Computed values

[DFT-PBE] SnTiN₂ [R3̄m, #166] (remark: doubtful: it includes the strain energy of another functional's geometry): ΔE_f = -0.39 eV per atom
[DFT-PBEsol] Cu₂HfVO₄ [P4/mmm, #123], under an applied pressure of 16 GPa: electronic DOS in a window of about ±0.2 eV centered on the Fermi energy = 0.325 states/eV per atom, DOS spin polarization near E_F = 36.58 %, maximum site-projected spin moment = 2.006 μ_B
[DFT-PBE] Li13Al5 [P-3m1]: calculated band gap = 0.00 eV
[DFT-PBEsol] wurtzite SiGe [P63mc], +1.2% uniaxial strain along [11-20]: calculated band gap = 0.16 eV; vs experiment: Si0.5Ge0.5 (alloy, amorphous): optical gap 1.43 eV (film, hydrogenated a-Si,Ge:H, about 50 at.% Ge, magnetron sputtered, Tauc plot)
[PBE+D3(BJ)] B2NSb [Amm2]: cell volume per atom = 13.6 Å^3/atom
[PBE+D2] MoP [P6̄m2, #187], -1.5% isotropic strain within the (0001) plane: electronic DOS in a window of about ±0.2 eV centered on the Fermi energy = 0.368 states/eV per atom, Fermi velocity averaged over the Fermi surface = 6.491 10⁵ m/s, E_strained − E_unstrained = 8.185 meV/atom, average in-plane normal stress (+ tensile, − compressive) = -6.187 GPa
[DFT-PBE] Mn₃Co₃Al₂N₂ [Pmmm, #47]: electronic DOS in a window of about ±0.2 eV centered on the Fermi energy = 0.778 states/eV per atom, DOS spin polarization near E_F = -2.56 %, maximum site-projected spin moment = 0.927 μ_B
[PBE+D3(BJ)] BiSbSe₃ [R3m, #160]: VRH shear modulus G = 25.33 GPa, E_VRH = 62.77 GPa, C11 = 89.82 GPa, C12 = 24.35 GPa, C13 = 25.34 GPa, C33 = 47.36 GPa
[HSE06@PBE] Zn₂SSe [P4̄m2, #115], +3% biaxial strain in (001), no Poisson relaxation: calculated smallest valence-to-conduction band gap at the same k-point = 2.239 eV
[SevenNet-0 (machine-learned potential)] fluorite-type CoSi₂ [Fm3̄m, #225], -1% strain applied along the [111] axis: E_strained − E_unstrained = 0.294 meV/atom, σ (uniaxial, tension positive) = -0.790 GPa
[DFT-PBEsol] Ti₂WMoSi₄ [Pmm2, #25], +3% isotropic strain within the (001) plane: electronic DOS in a window of about ±0.2 eV centered on the Fermi energy = 0.430 states/eV per atom, E_strained − E_unstrained = 25.54 meV/atom, average in-plane normal stress (+ tensile, − compressive) = 9.359 GPa
[MACE-MPA-0 (machine-learned potential)] BiPbO₂ [P6₃/mmc, #194]: K_0 = 70 GPa
[PET-OMat-S+D3(BJ) (machine-learned potential)] Al₈Se₅S₃ [P3m1, #156]: C44 = 8.94 GPa, Poisson's ratio ν_H in the Hill approximation = 0.246
[DFT-PBEsol] Zr₂Mo₅CrN₈ [P2/m, #10], +2.4% isotropic strain within the (001) plane (remark: doubtful): maximum site-projected spin moment = 1.583 μ_B, E_strained − E_unstrained = 21.10 meV/atom
[HSE06@PBE] ZnTe [P6₃mc, #186], under uniaxial strain of +1.5% in the [112̄0] direction, other dimensions fixed: calculated band gap = 2.15 eV; vs experiment: unstrained ZnTe (F-43m): band gap 2.26 eV (298 K)
[MACE-MPA-0 (machine-learned potential)] VNbO₄ [I4̄m2, #119], +1% biaxial strain in (001), no Poisson relaxation: E_strained − E_unstrained = 3.399 meV/atom, average in-plane normal stress (+ tensile, − compressive) = 4.087 GPa
[DFT-PBEsol] cuprite Cu₂O (remark: doubtful): polycrystalline P-wave velocity = 4.848 km/s, polycrystalline transverse sound velocity = 0.830 km/s, Debye temperature Θ_D from the average sound velocity = 121.6 K; vs experiment: longitudinal speed of sound 4.5 km/s (single crystal), Debye temperature 188 K
[PET-OMat-S+D3(BJ) (machine-learned potential)] Al₂TeSe [R3m, #160]: K_0 = 28 GPa
[PBE+D3(BJ)] ZnGeN₂ [R3m, #160]: ΔE_f = -0.07 eV per atom
[DFT-PBE] Zr₂NbCN₂ [Pm, #6]: electronic DOS in a window of about ±0.4 eV centered on the Fermi energy = 0.509 states/eV per atom
[GLLB-SC] Ga₄Al₄P₇As [P3m1, #156], -0.5% strain applied along the [0001] axis: harmonic mean of the directional hole effective masses = 0.316 m₀
[DFT (LDA)] MnCrAl₂ [Fm3̄m, #225]: lowest zone-center optical phonon frequency (negative if imaginary) = 223.2 cm⁻¹
[rev-vdW-DF2] MnI₂ [C2/m, #12], +3.6% strain applied along the [010] axis: maximum site-projected spin moment = 4.307 μ_B, E_strained − E_unstrained = 5.159 meV/atom, σ (uniaxial, tension positive) = 1.371 GPa; vs experiment: unstrained MnI2 (trigonal, P-3m1): ordered moment 4.6 μB (for Mn, 1.3 K)
[DFT-r2SCAN] Pd₂Au [Immm, #71]: cell volume per atom = 15.8 Å^3/atom